First-principles data

zinc-blende ZnSe (#216), vacancy–indium complex (VSe–InZn), most stable configuration of each charge state / HSE06 hybrid DFT (remark: not checked against measurements) / (+1/-1) CTL above the VBM: 2.11 eV / pressure coefficient of the energy separation from the VBM up to the (+1/-1) level: -67 meV/GPa / pressure dependence of the (+1/-1) level depth below E_C, d(E_C − E_T)/dP: 139 meV/GPa
Si-I, silicon self-interstitial (Siᵢ), total magnetization (μB): 1 for q = +1, 0 for q = 0, metastable minimum for q = +1 / HSE06 hybrid DFT (remark: one charge is never the lowest (negative U)) / (+1/0) CTL above the VBM: 0.34 eV / (+1/0) CTL below the CBM: 0.80 eV
O_i in a-InGaZnO₄ (quench rate 3 K/ps), at a site where it rests at charge 0 as a peroxide ion, with O bonded to Zn at 2.08 Å, Ga at 2.20 Å, Zn at 2.21 Å, and O bonded to Ga at 1.93 Å, In at 2.20 Å / r2SCAN meta-GGA (remark: a learned potential made the glass; not checked against measurements, and a related check on crystals missed; one site in one model; includes a lasting rearrangement of the glass) / (0/-2) CTL above the VBM: 0.42 eV
cubic ZnS, zinc-site arsenic (AsZn) / HSE06 hybrid DFT (remark: the host's gap may be too narrow) / (+1/0) CTL above the VBM: 2.00 eV / (+1/0) CTL below the CBM: 1.38 eV / (0/-1) CTL above the VBM: 2.70 eV / (0/-1) CTL below the CBM: 0.68 eV
beta-Ga₂O₃, lithium–zinc complex (Liᵢ–Zn_Ga), most stable configuration of each charge state / HSE06 hybrid DFT (remark: not checked against measurements) / (+2/+1) CTL above the VBM: 0.38 eV / pressure coefficient of the energy separation from the VBM up to the (+2/+1) level: -24 meV/GPa / pressure dependence of the (+2/+1) level depth below E_C, d(E_C − E_T)/dP: 70 meV/GPa
α-Al2O3 (R-3c), interstitial Ag, net spin 0 μB at charge +1 and 1 μB at charge 0 / HSE06 hybrid DFT (remark: the same atoms are lower as another defect; one charge is never the lowest (negative U)) / (+1/0) CTL above the VBM: 6.90 eV / (+1/0) CTL below the CBM: 1.21 eV
HfO₂ (#29), hafnium-site iron (FeHf) / r²SCAN with HSE06 band edges (remark: less sure for a partly filled d or f shell; a charge may not be stable; the host's gap may be too narrow; this method missed its lab check) / (+1/0) CTL above the VBM: 1.13 eV / (+1/0) CTL below the CBM: 4.96 eV / (0/-1) CTL above the VBM: 1.32 eV / (0/-1) CTL below the CBM: 4.77 eV / (-2/-3) CTL above the VBM: 5.42 eV / (-2/-3) CTL below the CBM: 0.66 eV
rutile GeO₂ (#136), germanium-site calcium (CaGe) / r²SCAN with HSE06 band edges + a polaron self-interaction correction (remark: the host's gap may be too narrow) / (-1/-2) CTL above the VBM: 1.35 eV / (-1/-2) CTL below the CBM: 2.40 eV
rock-salt MgO, magnesium-site nickel (NiMg), overall spin moment 2 μB when the defect charge is 0, 1 μB when it is -1 / r2SCAN meta-GGA (remark: this method missed its lab check) / (0/-1) CTL above the VBM: 4.87 eV / (0/-1) CTL below the CBM: 0.82 eV
4H-SiC, vacancy–titanium complex (VSi–TiSi), Si(h) and Si(k) sites, total magnetization 3 μ_B (q = -1) and 2 μ_B (q = -2) / HSE06 hybrid DFT (remark: the same atoms are lower as another defect; the spin is unsure) / (-1/-2) CTL above the VBM: 2.14 eV / (-1/-2) CTL below the CBM: 1.00 eV
wurtzite GaN (P63mc), S on N's site next to a vacancy of Ga, net spin 2 μB at charge 0 and 1 μB at charge -1 / r2SCAN meta-GGA (remark: this method missed its lab check) / (0/-1) CTL above the VBM: 1.02 eV / (0/-1) CTL below the CBM: 1.34 eV
cubic CeO₂, chromium in an interstitial position (Crᵢ) / HSE06 hybrid DFT (remark: a lower state may be missing; less sure for a partly filled d or f shell; r2SCAN misplaces the host's 4f levels; a charge may not be stable; an unsure finite-size correction; the host's gap may be too narrow; this method missed its lab check) / (+6/+5) CTL above the VBM: 0.23 eV / (+6/+5) CTL below the CBM: 3.40 eV
ferroelectric LiTaO₃ (#161), tantalum-site scandium (ScTa) / DD-RSH-CAM (remark: less sure for a partly filled d or f shell) / (+4/+3) CTL above the VBM: 1.14 eV / (+4/+3) CTL below the CBM: 5.40 eV / (+3/+1) CTL above the VBM: 1.89 eV / (+3/+1) CTL below the CBM: 4.65 eV
Cd_W in free-standing monolayer 2H-WS₂ / r²SCAN+rVV10 + spin-orbit coupling (remark: such values missed their lab check) / (+1/0) CTL above the VBM: -0.04 eV / (+1/0) CTL below the CBM: 1.75 eV / vacuum-aligned ε(+1/0): -5.76 eV / (0/-1) CTL above the VBM: 0.94 eV / (0/-1) CTL below the CBM: 0.77 eV / vacuum-aligned ε(0/-1): -4.78 eV
MgZnSe2 (P-4m2), Sb on Mg's site, an ordered alloy / r²SCAN+rVV10 with HSE06 band edges (remark: a charge may not be stable; an unsure finite-size correction; the host's gap may be too narrow) / (+3/+2) CTL above the VBM: 0.04 eV / (+3/+2) CTL below the CBM: 2.90 eV
hexagonal La₂O₃, lanthanum-site tin (SnLa), total magnetization (μB): 0 for q = -1, 1 for q = -2, metastable minimum for q = -1 / HISS (remark: one charge is never the lowest (negative U); the host itself traps this carrier about as well; this method missed its lab check) / (-1/-2) CTL above the VBM: 5.63 eV / (-1/-2) CTL below the CBM: 0.26 eV